DFT results

the gas-phase bond fission of CdF2 yielding CdF + F was studied in r2SCAN-D4//ωB97X-D3(BJ) (remark: not checked against measurements), where its D_0 equals 4.41 eV.
the hydrolytic cleavage of the Si-O bond in aqueous Si(OSiH3)2(CH3)-OSiH3 (a cluster representing a low-k OSG dielectric) (3 further explicit waters, in pure water, associative path) was studied in DLPNO-CCSD(T)/CBS//B3LYP-D4 plus ωB97M-V/SMD solvation (remark: this method missed its lab check), where its Δ‡G at 25 °C (greatest increase from the reactants or any preceding local minimum) equals 128.6 kJ/mol and its lg(k/s⁻¹) per bond from Eyring theory in pure H2O at 25 °C equals -9.7.
Within ωB97M-V//ωB97X-D3(BJ), the gas-phase dissociative ionization e⁻ + TiCp(NH2) → TiCp + NH2⁺ + 2 e⁻ (remark: not checked against measurements; a ground state's spin is unsure) is found to have a 0 K thermochemical threshold energy of 15.38 eV.
CH3OH(ads) → CH3(ads) + OH(ads) on CoSi2(111) with Si termination was studied in r2SCAN+rVV10//rev-vdW-DF2 (remark: the same calculation in rev-vdW-DF2 missed its lab check), where its activation energy from the adsorbed reactant equals 1.06 eV and its transition-state energy relative to the gas-phase reactant equals 0.36 eV.
Within rev-vdW-DF2, atomic bromine adsorbed on molybdenum (111) (remark: this method missed its lab check on binding energies) is found to have an adsorption Gibbs free energy ΔG_ads(T, p) at T = 200 °C and p = 10 Pa, harmonic approximation of -3.10 eV, an adsorption Gibbs free energy ΔG_ads(T, p) at T = 300 °C and p = 10 Pa, harmonic approximation of -2.90 eV and an adsorption Gibbs free energy ΔG_ads(T, p) at T = 400 °C and p = 10 Pa, harmonic approximation of -2.71 eV.
Within r2SCAN+rVV10 on rev-vdW-DF2 geometries, an ordered monolayer of the phosphonic acid C12H11O3P (R-PO(OH)2 → RPO3H* + ½ H2, R = biphenyl-4-yl) on unmodified copper (100) (5.26 molecules per nm², 2 per cell) (remark: not checked against measurements) is found to have a work function of the bare surface of 4.66 eV.
F on O's site in amorphous In-Ga oxide (In:Ga = 1:2) (at an O site originally bonded to Ga at 1.81 Å, Ga at 1.86 Å, In at 2.06 Å, Fermi level at the conduction band minimum, against ½F2 and ½O2) was studied in r2SCAN (remark: a learned potential made the glass; not checked against measurements; one site in one model), where its E_form, charge state +1 equals -0.43 eV.
Within LAK on r2SCAN geometries, a Ga atom (bonded to 4 O at 1.81 to 1.95 Å) in non-crystalline In–Ga–Zn oxide with [In]:[Ga]:[Zn] = 2:1:2 (defect-free, quenched sample 4) (remark: such values missed their lab check; a learned potential made the glass) is found to have a ⁷¹Ga C_Q of 21.5 MHz.